Computed values

- YAsOSe2 (P4/nmm): r2SCAN+SOC (remark: The undoped crystal's own electrons and holes change the coefficient by 10 μV/K or more up to 10¹⁸ per cm³ at 300 K, up to 10¹⁹ at 600 K and up to 10²⁰ at 900 K, and the second set's often at heavier doping and lower temperature too. Those values, of which some even have their sign reversed, hang on the gap, and on giving electrons and holes the same relaxation time. r2SCAN usually makes a gap too narrow) undoped Seebeck coefficient (600 K) -8 μV/K
- Bi2Te3-type In2Te3: HSE06+SOC undoped Seebeck coefficient (a, 600 K) -8 μV/K, undoped Seebeck coefficient (c, 300 K) 18 μV/K
- barium calcium magnesium phosphide (BaCaMgP2) (Cmc21, No. 36): HSE06+SOC undoped Seebeck coefficient (a, 600 K) -994 μV/K, undoped Seebeck coefficient (b, 600 K) -411 μV/K, undoped Seebeck coefficient (c, 600 K) 656 μV/K
- 2-MnP4: HSE06+SOC undoped Seebeck coefficient (900 K) -260 μV/K
- indium selenide (InSe2) (C2/m, No. 12): HSE06+SOC undoped Seebeck coefficient (best conducting, 600 K) -25 μV/K
- Ge4SiS6 (Cc): HSE06+SOC undoped Seebeck coefficient (900 K) -475 μV/K
- PtP2O7 (P21/c, No. 14): r2SCAN+SOC undoped Seebeck coefficient (900 K) -994 μV/K
- BiSb3Te6 (R3m, No. 160): HSE06+SOC undoped Seebeck coefficient (a, 900 K) 25 μV/K, undoped Seebeck coefficient (c, 300 K) 364 μV/K, undoped Seebeck coefficient (c, 600 K) 292 μV/K, undoped Seebeck coefficient (c, 900 K) 238 μV/K
- strontium zirconium selenide (SrZrSe3) (Pnma, No. 62): HSE06+SOC undoped Seebeck coefficient (a, 300 K) 640 μV/K, undoped Seebeck coefficient (b, 300 K) -206 μV/K
- copper oxide (Cu2O3) (Fdd2, No. 43): HSE06+SOC undoped Seebeck coefficient (a, 900 K) -787 μV/K, undoped Seebeck coefficient (b, 900 K) -510 μV/K, undoped Seebeck coefficient (c, 900 K) -650 μV/K
- orthorhombic Zr3N4: HSE06+SOC undoped Seebeck coefficient (900 K) 180 μV/K
- alpha-FeP4: r2SCAN+SOC (remark: The undoped crystal's own electrons and holes change the coefficient by 10 μV/K or more up to 10¹⁸ per cm³ at 900 K, and the second set's often at heavier doping and lower temperature too. Those values hang on the gap, and on giving electrons and holes the same relaxation time. r2SCAN usually makes a gap too narrow) undoped Seebeck coefficient (best conducting, 600 K) -592 μV/K, undoped Seebeck coefficient (second, 600 K) 222 μV/K